DFT results

Q: What does r2SCAN meta-GGA give for NbRu2Al [No. 123]?
A: The DOS within ~0.2 eV of EF is 0.291 states/eV per atom and the mean carrier speed at the Fermi energy is 4.662 10⁵ m/s.

Q: What does GGA-PBEsol give for the (311) surface plane of L12 CrPt3 (5.8-Å-thick slab)?
A: The DOS within ~0.2 eV of EF is 1.218 states/eV per atom and the near-EF spin polarization is 45.95 %.

Q: What does optB88-vdW give for a (110) film of TaNiAl2 (about 8 Å thick (on the ordered crystal's own axes))?
A: The DOS within ~0.2 eV of EF is 0.508 states/eV per atom.

Q: What does HSE06 hybrid DFT give for a (001) film of Ti4Nb2Mo (t_film ≈ 12 Å, surface ∥ parent {11-20}_hex, V replacing the outermost Nb)?
A: The DOS within ~0.2 eV of EF is 1.042 states/eV per atom.

Q: What does GGA-PBEsol give for the (10-10) surface plane of LaCoZn [No. 189] (12.1-Å-thick slab)?
A: The DOS within ~0.2 eV of EF is 0.672 states/eV per atom.

Q: What does HISS+SOC give for a (001) film of RhPt2Bi4 (thickness t ≈ 12 Å (ordered-cell indices), Sb substitution at the outermost Bi sites)?
A: The DOS within ~0.2 eV of EF is 0.455 states/eV per atom.

Task: estimate the vdW-DF3-opt2 result for the (001) surface plane of Sc2Zr3C4 [No. 12] (14.1-Å-thick slab).
Answer: DOS within ~0.2 eV of EF 0.485 states/eV per atom

Task: estimate the SG4 result for the (100) surface plane of NiBi4 [No. 125] (13.0-Å-thick slab) (remark: doubtful).
Answer: DOS within ~0.2 eV of EF 0.555 states/eV per atom